{"compound": "Bi1 Hf1 P1 Zr1", "space_group": "P-3m1", "method": "r²SCAN", "plasma frequency [eV]": 2.39, "rms electron group velocity at E_F [×10⁵ m/s]": 4.40, "ρ_0λ product [×10⁻¹⁶ Ω m²]": 43.1, "lowest Drude plasma frequency [eV]": 2.20, "max. plasma freq. [eV]": 2.48, "resistivity scaling figure of merit ρλ for the best axis [×10⁻¹⁶ Ω m²]": 39.6}
{"compound": "Ag14 Mg1 Sn1", "space_group": "P4/mmm", "method": "r²SCAN", "plasma frequency [eV]": 6.54, "rms electron group velocity at E_F [×10⁵ m/s]": 10.5, "ρ_0λ product [×10⁻¹⁶ Ω m²]": 13.0, "lowest Drude plasma frequency [eV]": 6.47, "max. plasma freq. [eV]": 6.67, "resistivity scaling figure of merit ρλ for the best axis [×10⁻¹⁶ Ω m²]": 12.9}
{"compound": "Mn1 Ru3 Si2", "space_group": "P4/mmm", "method": "r²SCAN", "plasma frequency [eV]": 3.74, "rms electron group velocity at E_F [×10⁵ m/s]": 3.86, "ρ_0λ product [×10⁻¹⁶ Ω m²]": 16.4, "lowest Drude plasma frequency [eV]": 2.42, "max. plasma freq. [eV]": 4.26, "resistivity scaling figure of merit ρλ for the best axis [×10⁻¹⁶ Ω m²]": 12.8}
{"compound": "Co4 Si10 Y5", "space_group": "P4/mbm", "method": "r²SCAN", "plasma frequency [eV]": 2.92, "rms electron group velocity at E_F [×10⁵ m/s]": 3.57, "ρ_0λ product [×10⁻¹⁶ Ω m²]": 22.3, "lowest Drude plasma frequency [eV]": 1.78, "max. plasma freq. [eV]": 4.39, "resistivity scaling figure of merit ρλ for the best axis [×10⁻¹⁶ Ω m²]": 10.8}